Crystal, Symmetry, System, Method, Remark, Result
SiH3I adsorbed on Si-terminated ZrSi2(021) (axes c < a < b), -, -, detailed balance with unit sticking on r²SCAN+rVV10//rev-vdW-DF2, the same calculation in rev-vdW-DF2 missed its lab check on binding energies, log10 k_des (s⁻¹) at 200 °C 10.8; log10 k_des (s⁻¹) at 300 °C 11.7; log10 k_des (s⁻¹) at 400 °C 12.3
the reaction 1/4 Mo(s) + MoO2F2(g) → 3/4 MoO2(s) + 1/2 MoOF4(g), -, -, optB88-vdW//rev-vdW-DF2, "this method missed its lab check, putting depositions too far uphill", "reaction energy from total electronic energies -1.39 eV; reaction free energy ΔG(T = 200 °C, pi = 1 bar for each gas) -0.78 eV; reaction free energy ΔG(T = 300 °C, pi = 1 bar for each gas) -0.66 eV; reaction free energy ΔG(T = 400 °C, pi = 1 bar for each gas) -0.55 eV"
"hydrogen-occupied oxygen vacancy (one H) in a-In-Ga-Zn-O, metal atomic ratio In:Ga:Zn = 1:2:1", -, "q = +1, H–In = 1.81 Å, nearest O at 2.55 Å from H", r2SCAN meta-GGA, a learned potential made the glass; this method's wavenumbers just missed their lab check, maximum harmonic vibrational wavenumber of H 1472 cm⁻¹; QTAIM charge of H -0.44 e
bare β-Si3N4(0001), -, "reacted AlMe2Cl (split into Al (on N), 2 × CH3 (on Si) and Cl (on Si)), coverage 0.67 per nm²", r²SCAN on r²SCAN+rVV10 geometries, "the surface is metastable, as it has a lower form; other products may be lower", change in the vacuum energy level from the adsorbate-free to the adsorbate-covered surface -0.32 eV
cyclo[CH2CH2CH2CH2CH2CH2CH2CH2]* → cyclo[CH2CH2CH2CH2CH2CH2CH2CH]* + H* on Si-terminated PtSi(011) (b < a < c), -, -, harmonic transition-state theory on optB88-vdW//rev-vdW-DF2, the same calculation in rev-vdW-DF2 missed its lab check on barriers, "decadic logarithm of the forward rate coefficient in s⁻¹ at 200 °C -0.6; decadic logarithm of the forward rate coefficient in s⁻¹ at 300 °C 1.6; decadic logarithm of the forward rate coefficient in s⁻¹ at 400 °C 3.2; log10 of the reverse rate constant in s⁻¹ at 300 °C, per site at unit coverages -6.0; log10 of the reactive sticking probability at 300 °C -8.6"
Mo(110) (clean) vs. a-SiO2 (4.1 OH nm⁻²), -, "initial uptake of Mo(C6H6)2 after the inhibitor bis(dimethylamino)dimethylsilane (100 Pa; a layer with a one-molecule gap in each cell wherever it stays), P_prec = 10 Pa", transition-state theory on r²SCAN+rVV10 (no better than guessing on published processes), "this method missed its lab check on sticking probabilities; first steps on ideal surfaces, not a film's selectivity; one patch of a glass that a learned potential made; the limits are for a further step that takes 1 s or no time; the slab has a lower form; this approach missed its lab check on selectivity; uptake on Mo(110) may be too high; uptake on SiO2 is rough", lower limit of log10 of the uptake-rate ratio Mo(110)/SiO2 at 350 °C 14.8; upper limit of log10(R_Mo(110)/R_SiO2) for uptake at 350 °C 16.0
gas-phase dissociative electron attachment e⁻ + Mo(OEt) → Mo⁻ + OEt, -, -, B2GP-PLYP-D3(BJ)//ωB97X-D3(BJ), not checked against measurements; a structure keeps a stray imaginary mode, 0 K thermochemical limit for the reaction 2.58 eV
fluorinated w-ZnO(10-10) (11.9 F/nm²), -, "ligand transfer F* + SiCl2(CH3)2 → Cl* + SiFCl(CH3)2, which hands Cl to a top Zn atom (originally bonded to 4 F and 1 O), 1.34 nm² slab cell", r²SCAN+rVV10, "the surface is metastable, as it has a lower form", "zero-point correction to the activation barrier from the adsorbed state 0.00 eV; ZPE correction to the transition-state energy (vs. separated reactants) 0.03 eV; zero-point energy correction to the pre-reaction adsorption energy 0.02 eV; zero-point energy correction to the reaction energy, from separated reactants to separated products 0.00 eV"
the reaction Hf(HN(CH3)2)(N(CH3)2)N* → Hf(N(CH3)2)N* + HN(CH3)2* on Hf/N-terminated HfN(100), -, -, rev-vdW-DF2, this method puts whole depositions too far uphill; the program warned about an electronic state, "reaction energy relative to isolated adsorbed species, without coadsorbate interactions 0.25 eV"
a 4-layer stack of MoSi2N4 in AbBcBbA BcCaCcB AbBcBbA BcCaCcB stacking, -, "sites lettered from the bottom, anions in capitals", optB86b-vdW, not checked against measurements, VB edge position relative to E_vac on the upper side -5.365 eV; conduction band minimum relative to the top vacuum level -3.791 eV
"amorphous mixed oxide of indium, gallium and zinc in the atomic proportions 4:1:1", -, "O atom (bonded to 1 In, 1 Ga and 2 Zn; 3.59 Å from the defect) at interstitial H (charge -1; as H on metal; nearest metals In at 1.8 Å, In at 2.5 Å, In at 2.9 Å, Zn at 3.3 Å and Zn at 3.5 Å)", LAK on r²SCAN geometries, such values missed their lab check; a learned potential made the glass; usually not the lowest form at this charge; includes a lasting rearrangement of the glass, ¹⁷O QCC (C_Q) 2.90 MHz
H2 surface species on a Mo5Si3(110) slab with silicon termination, -, -, detailed balance with unit sticking on optB88-vdW//rev-vdW-DF2, the same calculation in rev-vdW-DF2 missed its lab check on binding energies, log10 k_des (s⁻¹) at 200 °C 11.3; log10 k_des (s⁻¹) at 300 °C 11.2; log10 k_des (s⁻¹) at 400 °C 11.2
wurtzite CoO(0001) with 5.7 bridging OH per nm² (a model of cobalt's native oxide), -, "tetrakis(dimethylamido)hafnium adsorbed on a full inhibitor layer of acetylacetone (enol) (bound by Hacac + OH* → C5H7O2* + H2O; 2.8 per nm²), 1.40 nm² cell, gas at 10 Pa", transition-state theory on HSE06-D3(BJ)//r²SCAN+rVV10, not checked against measurements; with estimated vibrations, "log10 θ_mol,eq (fractional, non-reactive) at 250 °C -9.3"
reaction Ta((CH3)3CN)(N(CH3)2)3(g) + 3 Al(CH3)3(g) → Al3Ta(s) + CH3C(CH2)CH3(g) + 3 CH3NCH2(g) + 4 C2H4(g) + HCN(g) + 7 H2(g), -, -, CCSD(T) with measured sublimation enthalpies and rev-vdW-DF2's formation energy of the solid, -, ΔHr at 298 K 9.08 eV
CH3Cl adsorbed on Si-terminated HfSi(210) (axes b < c < a), -, -, detailed balance with unit sticking on optB88-vdW//rev-vdW-DF2, the same calculation in rev-vdW-DF2 missed its lab check on binding energies, log10 k_des (s⁻¹) at 200 °C 7.1; log10 k_des (s⁻¹) at 300 °C 8.4; log10 k_des (s⁻¹) at 400 °C 9.3
zirconium mononitride, Fm-3m, "self-supporting film (orientation (100), thickness 0.46 nm), number of atomic layers: 2, T: 300 K, transport axis: [011]", PBEsol on rescaled r²SCAN geometries, not checked against measurements, ballistic conductance per unit width for a Fermi level shift of -0.2 eV 6.81 G₀/nm; ballistic conductance per unit width for a Fermi level shift of -0.1 eV 7.43 G₀/nm; ballistic conductance per unit width for a Fermi level shift of +0.1 eV 8.25 G₀/nm; ballistic conductance per unit width for a Fermi level shift of +0.2 eV 8.67 G₀/nm
gas-phase elimination of the OH⁻ anion from Y(OH)3⁻ to leave Y(OH)2, -, -, ωB97M-V//ωB97X-D3(BJ), not checked against measurements; a structure keeps a stray imaginary mode, fragmentation energy at 0 K 3.86 eV
dimolybdenum nitride, I41/amd, "vacancy-assisted Mn migration, occupying the Mo lattice site, associated with a missing Mo atom", PBEsol on r²SCAN geometries, "the same calculation in r2SCAN missed its lab check; the host's order may not be its lowest; the perfect host can distort, which makes this less sure; may not be converged with the cell's size; a lower path may be missing", Q at fixed vacancy concentration 2.57 eV
the gas-phase reaction NbCl4 → NbCl3 + Cl, -, -, CCSD(T)//PBE0-D3(BJ), not checked against measurements, molar enthalpy of reaction at 298 K 392.9 kJ mol⁻¹
EtCpH* on Ir(211), -, EtCpH: 1-ethylcyclopentadiene, RPBE//rev-vdW-DF2, the same calculation in rev-vdW-DF2 missed its lab check, ΔE_ads (negative for stable adsorption) -1.89 eV; formation energy relative to CH4(g) and H2(g) 6.06 eV
Cu2O(100) with 5.6 bridging OH per nm² (a model of copper's native oxide), -, "inhibitor layer of (dimethylamino)trimethylsilane (bound by SiMe3(NMe2) + H* → SiC3H9* + C2H7N), 1.43 nm² cell", r²SCAN+rVV10, this method missed its lab check on layers' densities and losses, reaction energy per newly adsorbed molecule as the surface density rises from 0 to 0.7 molecules/nm² -1.06 eV; reaction energy per newly adsorbed molecule as the surface density rises from 0.7 to 1.4 molecules/nm² -1.08 eV; reaction energy per newly adsorbed molecule as the surface density rises from 1.4 to 2.1 molecules/nm² -0.93 eV; reaction energy per newly adsorbed molecule as the surface density rises from 2.1 to 2.8 molecules/nm² -0.83 eV; reaction energy per newly adsorbed molecule as the surface density rises from 2.8 to 3.5 molecules/nm² 0.81 eV
monoclinic HfO2, P21/c, "Li on Hf's site, net spin 0 μB at charge -1 and 1 μB at charge -2, in a metastable form at charge -2", DD-r²SCAN, one charge is never the lowest (negative U); the host also self-traps holes; such values missed their lab check, vertical absorption energy for exciting a valence band electron to the defect at charge -1 6.54 eV
the gas-phase dissociative electron attachment e⁻ + SiH2(iPr) → SiH(iPr) + H⁻, -, -, r²SCAN-D4//ωB97X-D3(BJ), not checked against measurements, 0 K thermochemical limit for the reaction 2.38 eV
near-interface oxygen vacancy in a-HfO2/a-InGaZn4O7, -, "0.6 Å into the amorphous InGaZn4O7 from interface 1, total charge +1, reaction: H in the O vacancy → the vacancy + H on a nearby anion", r²SCAN + transition-state theory with a kT/h prefactor, one path at one site in one model; not checked against measurements, log10 of the forward rate constant (s⁻¹) from the ZPE-corrected barrier at 125 °C 2.2; log10 of the forward rate constant (s⁻¹) from the ZPE-corrected barrier at 400 °C 6.8